First-principles data

Calculations on trigonal Pb₂KRbP₂ (P3m1, #156) (with the lattice vectors of RbKPb₂As₂) with MGGAC yield an effective mass of electrons of 0.26 m₀.
Calculations on trigonal ZrHfSiO₆ (P3m1, #156) (with the lattice vectors of HfZrTiO₆) with r2SCAN+rVV10 yield a hole conductivity effective mass (directional harmonic mean) of 1.341 m₀.
Calculations on tetragonal FeRh₄La₂As₃ (P4̄m2, #115) with PET-OMat-S (machine-learned potential) yield an elastic stiffness constant C44 of 61.71 GPa, a Poisson's ratio (Hill) of 0.327, a longitudinal acoustic velocity (polycrystalline average) of 4.806 km s⁻¹, a transverse acoustic velocity v_T in polycrystalline form of 2.440 km s⁻¹ and a Debye temperature from elastic constants of 308.0 K.
With DFT-PBEsol, we obtain for Mg4LaAl3 (P4/mmm) (-1% biaxial strain in the (100) plane) a mean atomic volume of 23.4 Å³ per atom.
Calculations on rhombohedral BiBaSeS (R3m, #160) with PET-OMat-S (machine-learned potential) yield a ΔE_f of -1.00 eV per atom.
Calculations on AlB5N3Sb3 (Amm2) (on the lattice of AlB5N3As3) with rev-vdW-DF2 (remark: doubtful) yield a DOS within ~0.4 eV of E_F of 0.273 states/eV per atom.
With AM05, we obtain for trigonal Co₂Cr₄CAs (P3̄m1, #164) (with the lattice vectors of Cr₄Zn₂CAs) a total magnetic moment per atom of 0.00 μ_B/atom.
Calculations on rhombohedral MoNbS₄ (R3m, #160) with DFT (LDA) yield a DOS within ~0.2 eV of E_F of 0.450 states/eV per atom.